Computed values

Task: estimate the r²SCAN result for fluorite-type CoSi<sub>2</sub> (-2% biaxial strain in the (001) plane).
Answer: electronic density of states near the Fermi level (within about 0.2 eV) 0.318 states/eV per atom and ⟨v<sub>F</sub>⟩ 7.907 10⁵ m/s

Q: What does GGA-PBE give for ordered Zr<sub>0.5</sub>Ti<sub>0.5</sub>C (Pmmn)?
A: The electronic density of states near the Fermi level (within about 0.2 eV) is 0.158 states/eV per atom.

Task: estimate the r²SCAN result for a sheet of NbMoS4 (-0.75% uniaxial strain in its plane, at right angles to a shortest lattice vector).
Answer: electronic density of states near the Fermi level (within about 0.2 eV) 0.438 states/eV per atom

Q: What does GGA-PBEsol give for MgNiH<sub>2</sub> (P4/mmm)?
A: The electronic density of states near the Fermi level (within about 0.2 eV) is 0.172 states/eV per atom and the ⟨v<sub>F</sub>⟩ is 7.904 10⁵ m/s.

Q: What does vdW-DF-cx give for IrRh (P4/mmm)?
A: The electronic density of states near the Fermi level (within about 0.2 eV) is 1.124 states/eV per atom and the ⟨v<sub>F</sub>⟩ is 6.104 10⁵ m/s.

Q: What does GGA-PBEsol give for W<sub>2</sub>MoGe<sub>3</sub>Si<sub>3</sub> (I4mm) (+2% biaxial strain in the (001) plane) (remark: doubtful: the average over energy may be far from the value at the Fermi level itself, and can even change the other way)?
A: The electronic density of states near the Fermi level (within about 0.2 eV) is 0.155 states/eV per atom.

Task: estimate the LDA result for a nanosheet of Ta<sub>2</sub>Nb<sub>2</sub>SSe<sub>7</sub>.
Answer: electronic density of states near the Fermi level (within about 0.2 eV) 0.591 states/eV per atom

Q: What does AM05 give for rock-salt InN (Fm-3m) (remark: doubtful)?
A: The electronic density of states near the Fermi level (within about 0.2 eV) is 0.015 states/eV per atom.